Simulation summary

We ran vdW-DF-C09 on KLiTe in P4/nmm, no. 129 (at 1 GPa) and found that its average electron effective mass is 0.24 m_e.

We ran PBE+D3(BJ) on cubic boron arsenide (+3% uniaxial strain along [111]) and found that its average electron effective mass is 0.32 m_e.

In the lab, SiC (zincblende, F-43m) at ambient pressure shows an electron mass of 0.31 m_e. We ran PW91 on 3C-silicon carbide (at 10 GPa) and found that its average electron effective mass is 0.28 m_e.

We ran PBEsol on tetragonal thallium indium diselenide in I4/mcm, no. 140 and found that its average electron effective mass is 0.37 m_e.

We ran SCAN on Ba4SeO3 in Pm-3m, no. 221 and found that its average electron effective mass is 0.44 m_e.

When CaCAs2 in R-3m, no. 166 is calculated with PBEsol (remark: doubtful), the average electron effective mass is 0.93 m_e.

We ran r2SCAN on SbCuS2 in P3m1, no. 156 and found that its average electron effective mass is 0.19 m_e.

When scheelite-type barium molybdate in I4_1/a, no. 88 is calculated with r2SCAN (remark: doubtful), the average electron effective mass is 2.60 m_e.

When NaInO2 (sodium indate) in P6_3/mmc, no. 194 is calculated with PBEsol, the average electron effective mass is 0.24 m_e.

We ran PBE+rVV10L on InBPSb in R3m and found that its average electron effective mass is 0.33 m_e.

In experiments on BP (zincblende, F-43m) at ambient pressure, the electron mass is 0.67 m_e (300 K). We ran PBEsol on wurtzite boron phosphide (at 4 GPa) and found that its average electron effective mass is 0.34 m_e.

When CdZnSSe in R3m, no. 160 is calculated with PW91, the average electron effective mass is 0.10 m_e.

We ran LDA on Ga3AlP4 in I-42m, no. 121 (remark: doubtful) and found that its average electron effective mass is 0.35 m_e.

When periclase (magnesium oxide) (+3% shear strain between [001] and [110]) is calculated with PBE+D4, the average electron effective mass is 0.35 m_e.

When NaCl-type barium sulfide is calculated with PW91, the average electron effective mass is 0.45 m_e.

We ran PBE+D3 on 2H-SnS2 in P-3m1 (-2% biaxial strain in the (0001) plane) and found that its average electron effective mass is 0.37 m_e.

We ran r2SCAN on ZnHgSe2 in P3m1, no. 156 (remark: doubtful: the gap is so narrow that the bands may be inverted) and found that its average electron effective mass is 0.03 m_e.

We ran PBEsol on MgZnSe2 in R-3m (+2.25% shear strain between [11-20] and [0001]) (remark: doubtful: the gap is so narrow that the bands may be inverted) and found that its average electron effective mass is 0.27 m_e.

When half-Heusler HfPtGe is calculated with GLLB-SC, the average electron effective mass is 0.85 m_e.

We ran PBE+SOC on BeTe in F-43m (+0.5% uniaxial strain along [111]) and found that its average electron effective mass is 0.36 m_e.

We ran LAK on pyrite-type MgSe2 and found that its average electron effective mass is 0.68 m_e.

We ran PBE+SOC on rock-salt strontium sulfide in Fm-3m, no. 225 (+4.5% shear strain between [001] and [110]) (remark: doubtful) and found that its average electron effective mass is 0.41 m_e.

When PbCdSe2 in R-3m, no. 166 is calculated with TPSS, the average electron effective mass is 0.20 m_e.

When CaMg2Sb2 in P-3m1, no. 164 (-1.5% biaxial strain in the (0001) plane) is calculated with LDA, the average electron effective mass is 0.27 m_e.